First-principles data

Task: estimate the hybrid DFT (HSE06) result for orthorhombic Lu₃AlO₆ (Cmc2₁).
Answer: calculated VBM–CBM gap 5.73 eV

Q: What does DFT (r2SCAN) give for hexagonal Na₂MgSn (0001) (P6₃/mmc)?
A: The ionization potential is 2.25 eV.

Q: What does DFT (r2SCAN) give for cubic KBa₄Sr₃Ir₄Ta₄O₂₄ (100) (P4̄3m)?
A: The surface energy is 1.35 J m⁻².

Task: estimate the HSE06+D3 result for YIrW3Se12 (P312).
Answer: calculated VBM–CBM gap 1.38 eV

Q: What does r2SCAN+rVV10, without spin-orbit coupling, averaged at 300 K, over all directions give for K2GeSe3 (P21/c)?
A: The direction-averaged hole mass is 1.83 m₀.

Task: estimate the DFT (r2SCAN) result for orthorhombic Ta₂BN (Cmcm).
Answer: heat of formation -1.02 eV atom⁻¹

Task: estimate the HSE06+D3 result for orthorhombic Rb₂(NO₂)Br (Pbca).
Answer: calculated direct band gap 4.63 eV, calculated band-gap energy (incl. SOC) 4.60 eV, ρ 3.09 g/cm3 and energy above the convex hull of competing phases 17 meV/atom

Q: What does DFT (r2SCAN) give for CoIr2 (Immm) (remark: the magnetic order is undecided)?
A: The largest atomic magnetic moment is 1.77 μ_B, the saturation magnetisation μ_0M_s is 0.48 T, the absolute DOS spin polarization at EF is 1 % and the ferromagnetic stabilization energy relative to the lowest competing magnetic order is 0.0 meV per magnetic atom.

Q: What does DFT (r2SCAN) give for K5LiCa3Ge6As12 (P-62m)?
A: The average volume per atom is 27.5 Å^3/atom.

Q: What does r2SCAN+D4 give for Sc3Bi2N2 (R-3m)?
A: The average volume per atom is 18.6 Å^3/atom.

Q: What does r2SCAN+rVV10 give for orthorhombic ZnSe (Pbam)?
A: The magnetic moment per atom is 0.00 μ_B/atom.

Q: What does DFT (PBEsol) give for hexagonal Th₂HfSnC₂ (P6₃/mmc)?
A: The average volume per atom is 19.6 Å^3/atom.

Q: What does DFT (r2SCAN) give for monoclinic Sr₃Ir₂O₇ (P2/c)?
A: The elastic shear modulus is 53 GPa and the E-modulus is 143 GPa.

Task: estimate the DFT (r2SCAN) result for CdS2 (P-421m).
Answer: average volume per atom 22.4 Å^3/atom

Q: What does DFT (r2SCAN) give for trigonal YInN₂ (P3m1)?
A: The heat of formation is -0.93 eV atom⁻¹.

Task: estimate the DFT (r2SCAN) result for monoclinic BaLa₂Ir₂H₁₂Te (C2/m).
Answer: bulk elastic modulus 53 GPa